Simulation summary

Task: estimate the r2SCAN+U+rVV10 result for chromium dichloride (C2/m).
Answer: exfoliation energy (E_exf) 12.4 meV/Å^2

Task: estimate the r2SCAN+D4 result for Ge2As2Te5 (P-3m1).
Answer: exfoliation energy (E_exf) 16.9 meV/Å^2 and exfoliation energy without dispersion correction 4.9 meV/Å^2